First-principles data

| Crystal | Symmetry | measured | Method | Remark | E_f [eV atom⁻¹] |
|---|---|---|---|---|---|
| InAlSe2 | C2/c | - | DFT-PBEsol | - | -0.64 |
| CdHgZn2S4 | R3m, no. 160 | - | DFT (r2SCAN) | - | -0.72 |
| Pd4Te3Se5 | P3m1, no. 156 | - | DFT (LDA) | - | -0.36 |
| SrZnOTe | P63mc | - | SCAN | - | -1.81 |
| Pd3Cu | P6_3/mmc, no. 194 | - | hybrid DFT (HSE06) | - | -0.11 |
| ZnInGa3 | Cm, no. 8 | - | OFR2 | - | 0.04 |
| Na2ZrBr6 | Fm-3m, no. 225 | - | rev-vdW-DF2 | - | -1.70 |
| BeHg2Te3 | Cmc2_1, no. 36 | - | DFT (r2SCAN) | - | -0.27 |
| LiLuNiSn | F-43m, no. 216 | - | MACE-MPA-0 (machine-learned potential) | - | -0.59 |
| SrHfIrAl | F-43m, no. 216 | - | DFT-PBEsol | - | -0.16 |
| Al2NP | P3m1 | - | r2SCAN+D3(BJ) | doubtful: it includes the strain energy of another functional's geometry | -0.84 |
| MgZr3 | Pmm2, no. 25 | - | hybrid DFT (HSE06) | doubtful: it includes the strain energy of another functional's geometry | 0.10 |
| CuAg | Fd-3m, no. 227 | - | PBEsol+SOC | doubtful: it includes the strain energy of another functional's geometry | 0.13 |
| MoRuNi2 | I-4m2, no. 119 | - | DFT (r2SCAN) | - | -0.01 |
| ZrTiZn10 | C2/m, no. 12 | - | SOGGA | - | -0.15 |
| HfRu2B2 | I4/mmm | - | BEEF-vdW | - | -0.44 |
| ZrPt5 | Cmmm | - | SevenNet-0 (machine-learned potential) | - | -0.67 |
| Cu3Sn | I4/mmm, no. 139 | Cu3Sn (orthorhombic Cu3Ti type, Pmmn): formation enthalpy -32.8 kJ/mol | r2SCAN+rVV10 | - | 0.05 |
| CsCdSb | P6_3/mmc, no. 194 | - | DFT-PBEsol | - | -0.39 |
| VIr2Zn | P4/mmm, no. 123 | - | DFT (LDA) | - | -0.45 |
| Ge2S3Te | P3m1, no. 156 | - | hybrid DFT (HSE06) | doubtful: it includes the strain energy of another functional's geometry | -0.08 |
| LiPbCl3 | Pm, no. 6 | - | DFT-PBEsol | - | -1.43 |
| TiNbC2 | R-3m, no. 166 | - | DFT-PBEsol | - | -0.81 |
| LiAgIn2S4 | I-4, no. 82 | - | WC | - | -0.69 |
| WMoIrCu | Pmmm, no. 47 | - | DFT (r2SCAN) | - | 0.08 |
| TlMgBiBr6 | P312, no. 149 | - | DFT (r2SCAN) | - | -1.28 |
| Zr6Sn2O | Fm-3m, no. 225 | - | DFT (r2SCAN) | - | -0.91 |
| HfTiIr2Cu2Ga2 | P-4m2, no. 115 | - | DFT-PBEsol | - | -0.51 |
| Sc4SiSeS2 | P2/m, no. 10 | - | rSCAN | doubtful: it includes the strain energy of another functional's geometry | -1.75 |
| VReSb4 | Cm, no. 8 | - | DFT (LDA) | doubtful: it includes the strain energy of another functional's geometry | 0.07 |
| Be2Zn2Se3Te | R3m | - | PET-MAD-S 1.6 (machine-learned potential) | - | -0.75 |
| LiAuAs2 | C2/m, no. 12 | - | SevenNet-0 (machine-learned potential) | - | -0.22 |